First-principles data

HSE06 on r2SCAN geometries gives an O atom (bonded to 2 Ga and 2 Zn; 2.94 Å from the defect) at interstitial H (charge -1; as a hydroxyl; nearest metals Ga at 2.3 Å, Ga at 2.3 Å, Zn at 2.4 Å, Zn at 2.5 Å and In at 3.2 Å) in amorphous InGaZnO₄ generated with a cooling rate of 270 K/ps (remark: such values missed their lab check; a learned potential made the glass; metals trap two of the electrons, and in HSE06 such forms are almost never as stable as charge +1; includes a lasting rearrangement of the glass) a ¹⁷O quadrupolar coupling constant C_Q of -3.67 MHz.
DFT-r2SCAN gives an O atom (bonded to 4 Zn; 3.03 Å from the defect) at interstitial H (charge -1; as a hydroxyl; nearest metals Zn at 2.2 Å, Zn at 2.4 Å, Zn at 2.4 Å, In at 2.6 Å and Zn at 2.7 Å) in amorphous In-Zn-O with In:Zn = 1:3 (remark: such values missed their lab check; a learned potential made the glass; it may ionize in a larger cell; metals trap two of the electrons, and in HSE06 such forms are almost never as stable as charge +1; includes a lasting rearrangement of the glass) a ¹⁷O quadrupolar coupling constant C_Q of -3.11 MHz and an asymmetry ηQ of the quadrupole coupling tensor of 0.60.